Simulation summary

[ωB97M(2)//PBE0-D3(BJ)] the gas-phase reaction SiMe2 → SiMe + Me: reaction enthalpy for bond cleavage at 298 K = 315.6 kJ/mol
[r2SCAN+rVV10//rev-vdW-DF2] the reaction Al(CH3CH(CH2)CH3)2(acac)* → Al(CH3CH(CH2)CH3)(acac)* + CH3CH(CH2)CH3* on Al/Ir-terminated IrAl(110), acac: acetylacetonate (remark: the same calculation in rev-vdW-DF2 missed its lab check; DFT didn't follow the whole path): energy barrier for the surface reaction from the adsorbed initial state = 0.25 eV, energy of the activated complex relative to the reactant in the gas phase = -2.03 eV
[harmonic transition-state theory on RPBE//rev-vdW-DF2] surface dissociation step HN(CH3)2* + * → N(CH3)2* + H* on Al/Rh-terminated RhAl(110): log10(k1/s⁻¹), forward step, T = 200 °C = 3.7, log10(k1/s⁻¹), forward step, T = 300 °C = 5.3, log10(k1/s⁻¹), forward step, T = 400 °C = 6.5, log10 kb (s⁻¹ per site, unit coverages) at 300 °C = 7.5, log10 of the reactive sticking coefficient at 300 °C = -9.1
[r2SCAN+rVV10] B-substituted wurtzite AlN (4.17% cation-site substitution), fully relaxed, single Al46B2N48 SQS: mean qB(Al) = 2.50 e, mean qB(B) = 2.19 e, mean qB(N) = -2.49 e
[rev-vdW-DF2//r2SCAN+rVV10] clean (11-20) face of AlN, reaction Ge (adatom) + Al (top layer) → Ge (top layer) + Al (adatom) (an adatom's exchange into the top layer), 1.07 nm² supercell (remark: not checked against measurements; a higher saddle may lie on the way): activation energy = 2.53 eV, reverse activation barrier Ea(rev) = 1.39 eV
[DD-r2SCAN] diamond-cubic germanium (Fd-3m), carbon–vacancy pair, total magnetic moment 1 μB for q = -1 and 2 μB for q = -2 (remark: the spin is unsure; other motions may carry the capture; depends on the cell's size; such barriers missed their lab check, and real ones can be far lower): nonradiative hole capture barrier in the Marcus approximation, charge state -2 before capture = 0.55 eV
[r2SCAN-D4//ωB97X-D3(BJ)] gas-phase dissociation GeH2MeCl → GeH2Cl + CH3 (remark: not checked against measurements): bond cleavage energy at 0 K = 3.11 eV
[LDA] rutile TiO2 with 2 Y for Ti and 1 W for Ti in 8 formula units, lowest arrangement found, stress-free, space group Imm2, the ideal rutile cell's axes a ≤ b, single domain at 0 K and fixed strain (remark: the same calculation in r2SCAN+rVV10 missed its lab check; the cell is polar, so this may be a frozen ferroelectric's response; undoped rutile TiO2 comes out much too soft): ⟨εs⟩ = 45.2, static relative permittivity along the a axis = 44.4, static dielectric constant along b = 44.4, static dielectric constant along c = 46.9